IrF* → Ir* + F* on Ir(111) was studied in r²SCAN+rVV10//rev-vdW-DF2 (remark: this method puts whole depositions too far uphill), where its reaction energy (each species adsorbed separately) equals 1.44 eV.
Within r²SCAN+rVV10//rev-vdW-DF2, the surface step SiH4* + I* → SiH3* + HI* on the (110) face of molybdenum (remark: not checked against measurements) is found to have a reaction energy (each species adsorbed separately) of 2.27 eV.
Within RPBE//rev-vdW-DF2, the reaction Ru(cod)(CO)3* + O* → Ru(CO)3* + cyclo[CH(O)CH2CH2CHCHCH2CH2CH]* on Ru(0001) (cod: 1,5-cyclooctadiene) (remark: this method puts whole depositions too far uphill; a ligand is bound by another atom than usual) is found to have a reaction energy (each species adsorbed separately) of 0.91 eV.
Within optB88-vdW//rev-vdW-DF2, Ti(HI)(NH)I3(ads) → Ti(NH)I3(ads) + HI(ads) on mixed-terminated (N/Ti) TiN(100) (remark: this method puts whole depositions too far uphill) is found to have a reaction energy (each species adsorbed separately) of -0.14 eV.
The reaction Ru(tmm)(CO)3 → Ru(tmm)(CO)2* + CO (Ru(tmm)(CO)3 = tricarbonyl(trimethylenemethane)ruthenium) at a full inhibitor layer of acetic acid (bound by AcOH + OH* → C2H3O2* + H2O; 4.1 per nm²), less one molecule per cell, on a-MoO3 with 4.1 OH/nm² (Mo native oxide model) (1.46 nm² cell) was studied in r²SCAN+rVV10 (remark: not checked against measurements; a structure isn't fully relaxed; one patch of a glass that a learned potential made; the reference layer relaxed to a lower form), where its reaction energy (from the separated reactants to the adsorbed products) equals 0.58 eV.
the bond scission of adsorbed SiCl3OH that gives SiCl3* and OH* on Si-terminated WSi2(112) with the tetragonal crystal structure was studied in rev-vdW-DF2 (remark: not checked against measurements), where its reaction energy (each species adsorbed separately) equals -1.12 eV.
Within optB88-vdW//rev-vdW-DF2, the formation of CH2* and C* from CH2C* on the Mo/N-terminated (001) facet of β-phase Mo2N (remark: not checked against measurements) is found to have a reaction energy (each species adsorbed separately) of -0.12 eV.
The reaction WCl5 → WCl4* + Cl* on amorphous HfO2 with 6.7 OH per nm² (1.19 nm² cell) was studied in optB88-vdW//r²SCAN+rVV10 (remark: not checked against measurements; one patch of a glass that a learned potential made; other bonds change too), where its reaction energy (from the separated reactants to the adsorbed products) equals -3.30 eV.
The reaction Hf(OtBu)4 → C16H35HfO4* + H* (by C-H scission; Hf(OtBu)4 = tetrakis(tert-butoxo)hafnium) at a full inhibitor layer of 3-hexyne (bound by hexyne → C6H9* + ½ H2; 3.4 per nm²), less one molecule per cell, on pristine W(110) (1.48 nm² cell) was studied in r²SCAN+rVV10 (remark: not checked against measurements), where its reaction energy (from the separated reactants to the adsorbed products) equals -1.15 eV.
the dissociation of adsorbed CH3C(N)CH2O into adsorbed CH3C(N)CHO and H on Cu(111) was studied in r²SCAN+rVV10//rev-vdW-DF2 (remark: not checked against measurements), where its reaction energy (each species adsorbed separately) equals 0.20 eV.
Within RPBE//rev-vdW-DF2, the surface reaction SiF_ads → F_ads + Si_ads on the mixed Co–Si termination of CoSi(100) (remark: not checked against measurements) is found to have a reaction energy (each species adsorbed separately) of 0.08 eV.
Within rev-vdW-DF2, the reaction CoCl* → Co* + Cl* on Si-terminated CoSi2(111) precovered with 2.7 Co per nm² (1.12 nm² cell) (remark: this method puts whole depositions too far uphill; the program warned about an electronic state) is found to have a reaction energy (each species adsorbed separately) of 0.07 eV.
Within r²SCAN+rVV10//rev-vdW-DF2, the dissociation of adsorbed HCHO into adsorbed HCO and H on Rh(211) (remark: not checked against measurements; the slab's lower magnetic state isn't used) is found to have a reaction energy (each species adsorbed separately) of -0.66 eV.
The reaction O-H* + Si2H6 → O-SiH2(SiH3)* + H2 on OH-terminated amorphous Al2O3 (7.2 OH nm⁻²) (1.11 nm² cell) was studied in r²SCAN+rVV10 (remark: not checked against measurements; includes a surface proton's move; one patch of a glass that a learned potential made; the slab has a lower form), where its reaction energy (from the separated reactants to the adsorbed products) equals -0.44 eV, its reaction energy (from the separated reactants to the separated products) equals -0.35 eV, its reaction energy (from the separated reactants to the separated products, with the surface annealed) equals -1.14 eV and its desorption energy of the gaseous product equals 0.09 eV.
Within rev-vdW-DF2, the dissociation of adsorbed CNH into adsorbed NH and adsorbed atomic carbon on the Si-terminated (111) surface of C54 TiSi2 (remark: not checked against measurements; the surface itself rearranges) is found to have a reaction energy (each species adsorbed separately) of -1.07 eV.
Within r²SCAN+rVV10//rev-vdW-DF2, SiCl transfer from adsorbed cyclo[C(CH2CH3)(SiCl)CHCHCHCH] to the Ru/Si-terminated (110) surface of CsCl-type RuSi to leave adsorbed EtCp (remark: not checked against measurements) is found to have a reaction energy (each species adsorbed separately) of 0.11 eV.